Calculated properties

## tantalum at the Σ17 (530)[001] symmetric tilt boundary of bcc Mo, A = 0.87 nm² per solute
DFT (PBEsol) results
remark: the same calculation in r2SCAN missed its lab check
minimum segregation energy over all sites, relative to a substitutional site in bulk Mo (negative if bound): -0.08 eV